Computed values

Compound & Symmetry & Method & Result \\
\hline
Fe$_{4}$Pt$_{5}$V & P4/mmm, tetragonal & r2SCAN meta-GGA & vanadium 3d occupation number per atom 3.9; centre of gravity of the occupied V 3d states with respect to the Fermi energy -2.02 eV; iron 3d occupation number per atom 6.5; centre of gravity of the occupied Fe 3d states with respect to the Fermi energy -3.27 eV; platinum 5d occupation number per atom 9.0; centre of gravity of the occupied Pt 5d states with respect to the Fermi energy -3.96 eV \\
La2HfPt4Si3 & P-4m2 & r2SCAN meta-GGA & platinum 5d occupation number per atom 8.9; centre of gravity of the occupied Pt 5d states with respect to the Fermi energy -4.22 eV; silicon 3p occupation number per atom 2.9; centre of gravity of the occupied Si 3p states with respect to the Fermi energy -3.81 eV \\
C$_{2}$LuNi & Amm2, orthorhombic & r2SCAN meta-GGA & lutetium 5d occupation number per atom 2.1; centre of gravity of the occupied Lu 5d states with respect to the Fermi energy -4.62 eV; lutetium 4f occupation number per atom 14; centre of gravity of the occupied Lu 4f states with respect to the Fermi energy -5.17 eV; nickel 3d occupation number per atom 8.7; centre of gravity of the occupied Ni 3d states with respect to the Fermi energy -3.06 eV \\
Rh$_{2}$Sb$_{3}$Sr$_{3}$ & Cmcm, orthorhombic & r2SCAN+rVV10 & rhodium 4d occupation number per atom 8.6; centre of gravity of the occupied Rh 4d states with respect to the Fermi energy -2.13 eV; antimony 5s occupation number per atom 1.7; centre of gravity of the occupied Sb 5s states with respect to the Fermi energy -9.51 eV; antimony 5p occupation number per atom 4.0; centre of gravity of the occupied Sb 5p states with respect to the Fermi energy -2.80 eV \\